Simulation summary

* Ta₂GeSi₃ (#5): SG4 density of states within about 0.2 eV of the Fermi energy 0.284 states/eV per atom
* AlCu₃Ba₂ (#8): DFT-PBEsol density of states within about 0.2 eV of the Fermi energy 0.680 states/eV per atom, direction-averaged Drude plasma frequency 3.229 eV, direction-averaged ρλ 19.79 10⁻¹⁶ Ω m²
* In₃As₂ (#166): optB88-vdW density of states within about 0.2 eV of the Fermi energy 0.384 states/eV per atom
* NbMoSi (Ima2): LDA (VWN) density of states within about 0.2 eV of the Fermi energy 0.842 states/eV per atom
* Li₂ScSb (#123): DFT-PBEsol density of states within about 0.2 eV of the Fermi energy 0.351 states/eV per atom, average Fermi velocity 3.964 10⁵ m/s, shear modulus (VRH average) 38.43 GPa, modulus of elasticity (Hill average) 90.32 GPa, second-order elastic constant C11 107.8 GPa, second-order elastic constant C12 53.12 GPa
* PbMn₃ (#225): PBEsol+SOC (remark: not the ground state) density of states within about 0.2 eV of the Fermi energy 1.372 states/eV per atom, maximum site-projected spin moment 3.549 μB, largest magnitude of the atomic orbital moment μL 0.024 μB
* VGeO₄ (#82), under uniaxial strain of -1% in the [001] direction: PBEsol+SOC density of states within about 0.2 eV of the Fermi energy 0.447 states/eV per atom, maximum site-projected spin moment 0.901 μB, largest magnitude of the atomic orbital moment μL 0.039 μB
* Rh₆TiW (#187): WC density of states within about 0.2 eV of the Fermi energy 0.692 states/eV per atom
* BaAs3 (C2/m), +0.8% biaxial strain in the (001) plane: DFT (LDA) density of states within about 0.2 eV of the Fermi energy 0.120 states/eV per atom
* Al₄Pt₂Ru (#166), under uniaxial strain of -1% in the [0001] direction: DFT (LDA) density of states within about 0.2 eV of the Fermi energy 0.271 states/eV per atom
* Y2CuZnAs2O2 (P-4m2), +0.8% biaxial strain in the (110) plane: DFT-r2SCAN density of states within about 0.2 eV of the Fermi energy 0.177 states/eV per atom, strain-induced change in total energy 1.052 meV per atom, mean biaxial stress (tension positive) 1.211 GPa
* AgY₂Mg (#99): DFT-r2SCAN density of states within about 0.2 eV of the Fermi energy 1.217 states/eV per atom, average Fermi velocity 2.573 10⁵ m/s, direction-averaged Drude plasma frequency 3.626 eV, free-carrier plasma energy in the ab plane 3.880 eV, ħω_p,c 3.057 eV, direction-averaged ρλ 12.16 10⁻¹⁶ Ω m²